Calculations on Ta₂WPtSi₃Ge (space group Pm, #6) with PBE (remark: doubtful: the cell and its end members may not have kept one structure) yield an energy of mixing from Ta2WPtSi4 and Ta2WPtGe4 in the Pm structure of -7.774 meV/atom.